CuNbAl2 in P4/mmm by PBEsol → bulk modulus 147 GPa
AgPtTi$_{2}$ in P4/mmm, No. 123 by MACE-MPA-0 (machine-learned potential) → bulk modulus 149 GPa
CsBC in P$\bar{6}$m2, No. 187 by r2SCAN → bulk modulus 108 GPa
Ca$_{2}$Pb$_{2}$IBr$_{7}$ in Cm, No. 8 by HSE06+D3(BJ) → bulk modulus 17 GPa